Mg2Pb2Se3Te (Cm) was studied in DFT-PBEsol, where its formation enthalpy equals -0.76 eV atom⁻¹.
Within DFT-PBEsol, Mo2AsP (Pmc21) is found to have a formation enthalpy of -0.46 eV atom⁻¹.
Within DFT-PBEsol, RuRh2Ag (P3m1) is found to have a formation enthalpy of 0.21 eV atom⁻¹.
Cu2ZrS3 (C2/m) was studied in AM05 (remark: doubtful: it includes the strain energy of another functional's geometry), where its formation enthalpy equals -0.84 eV atom⁻¹.